Calculated properties

Crystal	System	Method	Remark	E_TS − E_IS, with the reactants adsorbed separately as the initial state [eV]
surface reaction of acac ligands with adsorbed CH3OH to adsorbed Hacac and CH3O on Ir(211)	Hacac: acetylacetone (enol), acac: acetylacetonate	rev-vdW-DF2	this method missed its lab check	0.59
conversion of adsorbed N2H4 and adsorbed chlorine into adsorbed NH2NH and adsorbed HCl on Mo(321)	-	rev-vdW-DF2	this method missed its lab check; only an estimate, as no saddle converged	2.03